* TiC in Fm-3m, Be on C's site: r2SCAN meta-GGA (remark: not checked against measurements) solution energy (against bulk Be and diamond) 3.07 eV
* hexagonal HfB2 in P6/mmm, Mn_Hf center, rich limits from the elemental reference phases or the onset of spontaneous vacancy formation, neglecting secondary compound phases: r2SCAN meta-GGA (remark: not checked against measurements; may not be converged with the cell's size) solution energy (Hf-rich, Mn from bulk Mn) 2.91 eV, solution energy (B-rich, Mn from bulk Mn) -0.30 eV
* hexagonal MoP in P-6m2, Zn_Mo center: PBEsol on r²SCAN geometries (remark: not checked against measurements) solution energy (against bulk Zn and bulk Mo) 2.93 eV
* Si-rich hydrogenated amorphous silicon nitride (a-SiN:H, 13 at.% H, Si52N56H16 supercell), one N2 molecule, energetically preferred site in one glass model, centered 2.24 Å from the nearest atom of the unperturbed network, closest approach N–H at 2.14 Å: r²SCAN+rVV10 (remark: not checked against measurements; the glass is a bond-switching model; for the intact gas, which may also react with the glass) solution energy (from the free gas, negative if bound) 0.10 eV, zero-point correction to the solution energy 0.05 eV
* cubic OsAl in Pm-3m, W_Os center, rich limits from the elemental reference phases or the onset of spontaneous vacancy formation, neglecting secondary compound phases: r2SCAN meta-GGA (remark: not checked against measurements; may not be converged with the cell's size) solution energy (Os-rich, W from bulk W) 1.18 eV, solution energy (Al-rich, W from bulk W) 0.29 eV
* orthorhombic TiSi in Pnma, In_Si center: PBEsol on r²SCAN geometries (remark: not checked against measurements) solution energy (against bulk In and bulk Si) 2.38 eV
* Ta atom inserted into amorphous Si2N2O, charge q = +2, EF − E_VBM = Eg/2, mean of the per-cell minimum-energy sites: r2SCAN meta-GGA (remark: not checked against measurements; a learned potential made the glass; the guest binds to a flaw of the glass in some cells) solution energy (against bulk Ta) 3.03 eV, solution energy (against a free Ta atom) -4.89 eV
* orthorhombic Mo2C in Pbcn, Cl bound to the C vacancy, Cl neighboring 6 Mo, incl. C vacancy formation, μ_Cl from Cl2(g), μ_C from pure C: r²SCAN+rVV10 on rescaled r²SCAN geometries (remark: not checked against measurements) solution energy (without zero-point energy) 4.30 eV, solution energy (with zero-point energy from r2SCAN) 4.35 eV
* hexagonal NbB2 in P6/mmm, Mn_i center: r2SCAN meta-GGA (remark: not checked against measurements; the ideal crystal is unstable in this method; it pushes an atom of B off its site) solution energy (against bulk Mn) 6.04 eV
* Ga atom inserted into amorphous Hf41Si11N48, initial guess: largest voids, structure relaxed, mean across sites: r2SCAN meta-GGA (remark: not checked against measurements; a learned potential made the glass) solution energy (against bulk Ga) 0.97 eV
* Sn atom inserted into amorphous Ta2O5, charge q = +3, EF − E_VBM = Eg/2, mean of the per-cell minimum-energy sites: DD-PBE0 on r²SCAN geometries (remark: not checked against measurements; a learned potential made the glass; the glass settled further in some cells) solution energy (against a free Sn atom) -3.74 eV
* trigonal Nb2N in P-31m, Pd_i center: RPBE on r²SCAN geometries (remark: not checked against measurements; a lower, disordered structure isn't counted) solution energy (against bulk Pd) 5.36 eV
* CoSi2 in Fm-3m, interstitial P, most stable site, P takes a site of Co and pushes that atom out, P next to 1 Co and 8 Si, host Co displaced off the lattice sites, P taken from P2 gas: r2SCAN meta-GGA (remark: not checked against measurements) solution energy (without zero-point energy) 0.22 eV, solution energy (with zero-point energy) 0.25 eV
* orthorhombic ZrSi2 in Cmcm, Al_Si center, lowest of the nonequivalent sites, elemental-reference or zero-vacancy-energy bounds for the rich limits, equilibrium with other compounds disregarded: optB86b-vdW on r²SCAN geometries (remark: not checked against measurements) solution energy (Zr-rich, Al from bulk Al) -1.06 eV, solution energy (Si-rich, Al from bulk Al) -0.06 eV
* tetragonal NbAl3 in I4/mmm, S bound to the Nb vacancy, S neighboring 8 Al, incl. Nb vacancy formation, μ_S from S2(g), μ_Nb from pure Nb: r²SCAN+rVV10 on rescaled r²SCAN geometries (remark: not checked against measurements) solution energy (without zero-point energy) 1.69 eV, solution energy (with zero-point energy from r2SCAN) 1.71 eV
* glassy Y2Si2O7, one H2O molecule, energetically preferred site in one glass model, centered 2.55 Å from the nearest atom of the unperturbed network, closest approach H–O at 1.66 Å: r²SCAN+rVV10 (remark: not checked against measurements; a learned potential made the glass; for the intact gas, which may also react with the glass) solution energy (from the free gas, negative if bound) -1.24 eV, zero-point correction to the solution energy 0.13 eV
* cubic Pd in Fm-3m, Ar bound to a monovacancy, 12 Pd neighboring Ar, counting the cost of forming the vacancy, relative to gas-phase Ar: PBEsol on rescaled r²SCAN geometries (remark: not checked against measurements; run without spin, though r2SCAN would give the crystal moments) solution energy (without zero-point energy) 4.85 eV, solution energy (with zero-point energy from r2SCAN) 4.89 eV
* hexagonal MoC in P-6m2, Cd_Mo center: r2SCAN meta-GGA (remark: not checked against measurements) solution energy (against bulk Cd and bulk Mo) 5.40 eV
* tetragonal WSi2 in I4/mmm, Be_W center: r2SCAN meta-GGA (remark: not checked against measurements; may not be converged with the cell's size) solution energy (against bulk Be and bulk W) 3.80 eV
* cubic RuSi in Pm-3m, Re_Ru center, rich limits from the elemental reference phases or the onset of spontaneous vacancy formation, neglecting secondary compound phases: PBEsol on r²SCAN geometries (remark: not checked against measurements) solution energy (Ru-rich, Re from bulk Re) 0.18 eV, solution energy (Si-rich, Re from bulk Re) -0.74 eV
* tetragonal Ru2Al3 in I4/mmm, Os_Al center, lowest of the nonequivalent sites, elemental-reference or zero-vacancy-energy bounds for the rich limits, equilibrium with other compounds disregarded: PBEsol on r²SCAN geometries (remark: not checked against measurements) solution energy (Ru-rich, Os from bulk Os) 1.46 eV, solution energy (Al-rich, Os from bulk Os) 2.58 eV
* hexagonal Pd2Si in P-62m, Zn_Si center, lowest of the nonequivalent sites, elemental-reference or zero-vacancy-energy bounds for the rich limits, equilibrium with other compounds disregarded: optB86b-vdW on r²SCAN geometries (remark: not checked against measurements) solution energy (Pd-rich, Zn from bulk Zn) -1.48 eV, solution energy (Si-rich, Zn from bulk Zn) 0.54 eV
* trigonal Ni2Al3 in P-3m1, N bound to the Ni vacancy, N coordination: 4 Al, incl. E_f(V_Ni) vs. elemental Ni, N source: NH3, H2 released: r2SCAN meta-GGA (remark: not checked against measurements) solution energy (without zero-point energy) 2.55 eV, solution energy (with zero-point energy) 2.12 eV
* tetragonal Nb4N3 in I4/mmm, Bi_N center, energetically preferred site among the inequivalent ones: RPBE on r²SCAN geometries (remark: not checked against measurements) solution energy (against bulk Bi and N2) 10.30 eV
* hexagonal Ti5Si3 in P63/mcm, Fe_i center: optB86b-vdW on r²SCAN geometries (remark: not checked against measurements) solution energy (against bulk Fe) 0.78 eV
* hexagonal Re in P63/mmc, Nb_Re center: PBEsol on r²SCAN geometries (remark: not checked against measurements) solution energy (against bulk Nb) 0.65 eV
* hexagonal TaN in P-62m, Ni_N center: RPBE on r²SCAN geometries (remark: not checked against measurements; may not be converged with the cell's size) solution energy (against bulk Ni and N2) 5.54 eV
* an extra Rh atom in amorphous GeSe2, charge -1, Fermi level at mid-gap, mean over cells' lowest sites: r2SCAN meta-GGA (remark: not checked against measurements; a learned potential made the glass; the guest binds to a flaw of the glass in some cells) solution energy (against bulk Rh) -0.65 eV, solution energy (against a free Rh atom) -6.06 eV
* Ta atom inserted into amorphous Si3N4, charge q = +1, EF − E_VBM = Eg/2, mean of the per-cell minimum-energy sites: r²SCAN+rVV10 on r²SCAN geometries (remark: not checked against measurements; a learned potential made the glass; the guest binds to a flaw of the glass in some cells) solution energy (against bulk Ta) 1.24 eV, solution energy (against a free Ta atom) -7.07 eV
* Co atom inserted into amorphous MgAl2O4, charge q = -1, EF − E_VBM = Eg/2, mean of the per-cell minimum-energy sites: HSE06 on r²SCAN geometries (remark: not checked against measurements; a learned potential made the glass) solution energy (against a free Co atom) 1.08 eV
* cubic RuTi in Pm-3m, F bound to the Ru vacancy, F coordinated by 1 Ru and 4 Ti, vacancy formation energy included, F from HF releasing H2, removed Ru referenced to elemental Ru: r2SCAN meta-GGA (remark: not checked against measurements) solution energy (without zero-point energy) 2.76 eV, solution energy (with zero-point energy) 2.70 eV
* tetragonal Mo2N in I41/amd, vanadium in an interstitial position: r2SCAN meta-GGA (remark: not checked against measurements; the host's order may not be its lowest; the perfect host can distort, which makes this less sure; the ideal crystal is unstable in this method) solution energy (against bulk V) 4.45 eV